Simulation summary

Nb8NiPt3 (I4mm)
functional: MACE-MPA-0 (machine-learned potential)
v<sub>t</sub> (polycrystal): 2.488 km/s
Debye temperature from elastic constants: 324.4 K

ordered Hf<sub>1.5</sub>Ti<sub>4.5</sub>Ga<sub>2</sub>N (Fmmm, No. 69)
functional: PET-OMAD-S (machine-learned potential)
v<sub>t</sub> (polycrystal): 2.514 km/s
Debye temperature from elastic constants: 338.1 K

ordered FeSi<sub>1.25</sub>Ge<sub>0.75</sub> (C2, No. 5)
functional: r2SCAN
v<sub>t</sub> (polycrystal): 3.802 km/s
Debye temperature from elastic constants: 508.1 K

intermetallic CrPd<sub>3</sub>Cu<sub>3</sub> (P6<sub>3</sub>/m, No. 176)
functional: r2SCAN
remark: not the ground state
v<sub>t</sub> (polycrystal): 2.175 km/s
Debye temperature from elastic constants: 306.1 K

niobium manganese arsenide (NbMnAs) (P-62m, No. 189)
functional: PBEsol
remark: not the ground state
v<sub>t</sub> (polycrystal): 3.225 km/s
Debye temperature from elastic constants: 445.1 K

intermetallic CoRu<sub>3</sub>Cu<sub>2</sub>Al<sub>6</sub> (I4mm, No. 107)
functional: PET-OMat-S (machine-learned potential)
v<sub>t</sub> (polycrystal): 3.628 km/s
Debye temperature from elastic constants: 508.7 K

MoWTi4Al6 (Cm)
functional: PET-MAD-S 1.6 (machine-learned potential)
remark: doubtful: it relaxed to a cell whose proportions differ from the given one's by over 8%
v<sub>t</sub> (polycrystal): 3.349 km/s
Debye temperature from elastic constants: 443.8 K

Sn<sub>3</sub>GeSi<sub>9</sub>C (Cm, No. 8)
functional: PBEsol
v<sub>t</sub> (polycrystal): 3.518 km/s
Debye temperature from elastic constants: 422.1 K

intermetallic V<sub>5</sub>RuFe<sub>4</sub> (P4/mmm, No. 123)
functional: r2SCAN
remark: doubtful
v<sub>t</sub> (polycrystal): 3.601 km/s
Debye temperature from elastic constants: 507.1 K

BeZn3SeS3 (R3m)
functional: PET-MAD-S 1.6 (machine-learned potential)
v<sub>t</sub> (polycrystal): 3.107 km/s
Debye temperature from elastic constants: 386.4 K

intermetallic Zr<sub>10</sub>Ga<sub>2</sub>CdIn<sub>3</sub> (Fmm2, No. 42)
functional: PET-OMat-S (machine-learned potential)
v<sub>t</sub> (polycrystal): 2.264 km/s
Debye temperature from elastic constants: 270.6 K

CuAg<sub>2</sub>TaSSe<sub>3</sub> (Cm, No. 8)
functional: PET-OMat-S+D3(BJ) (machine-learned potential)
v<sub>t</sub> (polycrystal): 1.611 km/s
Debye temperature from elastic constants: 182.0 K